hydroxylated bixbyite Y2O3(111), with 3.1 bridging OH per nm², after adsorbing 3.1 HCl per nm², removal of one surface atom as H2O(g), 1.94 nm² cell; HSE06//r²SCAN+rVV10 (remark: not checked against measurements; a rebuilt layer, which a real surface needn't reach; an upper bound); removal energy (at the easiest site found, with any ligands taken from the surface): 0.80 eV
Cl-for-O substitution in amorphous Ga-Zn oxide with 5 Ga to every 1 Zn, O site originally coordinated by two Ga (1.81, 1.92 Å) and one Zn (2.02 Å), Fermi level at the CBM, referenced to ½Cl2 and ½O2; HSE06 (relaxed in HSE06) (remark: a learned potential made the glass; not checked against measurements; one site in one model); formation energy (charge +1): 2.78 eV
amorphous InZnO_x (In/Zn = 2/1), O atom (bonded to 3 In and 1 Zn; 3.60 Å from the defect) at interstitial H (charge +1; as a hydroxyl; nearest metals Zn at 2.5 Å, In at 2.6 Å, In at 2.6 Å, Zn at 2.7 Å and In at 2.8 Å); r2SCAN meta-GGA (remark: such values missed their lab check; a learned potential made the glass); quadrupole coupling C_Q of ¹⁷O: 2.87 MHz; field-gradient asymmetry η: 0.56
coherently strained Si0.5Ge0.5 on (001) silicon, Si vacancy (charge -2; 3.5 Å into the Si0.5Ge0.5 from the interface; nearest its centre are Si at 1.3 Å, Si at 2.1 Å and Ge at 2.1 Å) in a stack; PBEsol on HSE06 geometries (remark: atoms' shifts narrowly missed their lab check; one small model of the interface); initial-state Ge 2p binding-energy shift caused by the defect (one atom 3.9 Å from the defect's centre, the lower in value of 2 sorts there): -0.55 eV; initial-state Ge 2p binding-energy shift caused by the defect (one atom 3.9 Å from the defect's centre, the higher in value of 2 sorts there): -0.46 eV; initial-state Si 2p binding-energy shift caused by the defect (one atom 3.9 Å from the defect's centre): -0.55 eV; initial-state Si 2p binding-energy shift caused by the defect (one atom 4.0 Å from the defect's centre): -0.54 eV; initial-state Ge 2p binding-energy shift caused by the defect (one atom 4.4 Å from the defect's centre): -0.35 eV
otherwise unpassivated Si(001)-(2×1), reaction I* + H* → HI(g) (recombinative desorption) at facing atoms of two dimer rows (Si-I and Ge-H), in-plane supercell area 2.36 nm²; rev-vdW-DF2//r²SCAN+rVV10 (remark: not checked against measurements; a state with two lone dangling bonds may have a lower, spin-polarized form); reaction energy (to the separated products): 1.88 eV
baddeleyite-type HfO2, (Ti(Hf)–F(O)) defect complex, charge 0, spin 1/2, on the O site with 3 Hf at a mean 2.08 Å, about C1 symmetry, nucleus: Hf with 7 O at 2.04 to 2.25 Å, 3.32 Å from the atom with the most spin; HSE06 hybrid DFT (remark: hardly checked against measurements for such a metal; the isotropic part lacks core polarization); principal ¹⁷⁷Hf hyperfine value (smallest in size): 5.51 MHz; principal ¹⁷⁷Hf hyperfine value (middle in size): 5.73 MHz; principal ¹⁷⁷Hf hyperfine value (largest in size): 6.37 MHz
bare TiN(100), Al atom (in CH3Al; bonded to C, and to N of the surface) of the adsorbed product of the step AlMe2* → AlMe* + Me* (earlier: AlMe3 monomer dissociates at its bond to Me), coverage 0.86 per nm²; RPBE ΔSCF on r²SCAN+rVV10 geometries (remark: its lab check passed, but had no case like this; the program warned about the relaxation's electronic state; its calibration, in a metal, may not carry over; the product may have lower forms); core-level Al 2p3/2 binding energy (from the Fermi level, calibrated to one measured line): 72.36 eV
HCOOH(ads) → CHOH(ads) + O(ads) on Mo(110) at a (CH3)3CN precoverage of 1.7 nm⁻², slab cell with a surface area of 1.75 nm²; harmonic transition-state theory on RPBE//rev-vdW-DF2; log10 of the forward rate constant in s⁻¹ (200 °C): 9.0; log10 of the forward rate constant in s⁻¹ (300 °C): 9.8; log10 of the forward rate constant in s⁻¹ (400 °C): 10.3; log10 of the backward rate constant in s⁻¹ (300 °C, per site at unit coverages): -2.1